r²SCAN+rVV10 predicts that a vacuum-separated ZrO2 (101) slab containing 8 cation planes and constructed from the non-centrosymmetric orthorhombic structure (space group Pca2_1) (polar axis [001], (1×2) surface cell of 74 Å² with 3 × (F⁻ adsorbed on the P+ surface, F substituted for O on the P− surface)) (remark: not checked against measurements; the k-mesh can miss a band edge) has an ionisation energy (polarization's negative face) of 7.17 eV, an electron affinity (polarization's positive face) of 3.49 eV, an electron affinity (polarization's negative face) of 3.35 eV and a calculated band gap (counting any surface states) of 3.82 eV.
r²SCAN+rVV10 predicts that a substrate-free HfO2 film 6 cation layers thick, cut parallel to the (100) plane of the monoclinic P21/c crystal (oxygen replaced with nitrogen on both faces, 1 × (3 out, 2 in) per face per 27 Å² cell) (remark: the same calculation in HSE06 missed its lab check; the k-mesh can miss a band edge) has an ionisation energy (from the bulk band edge, mean of both faces) of 5.96 eV.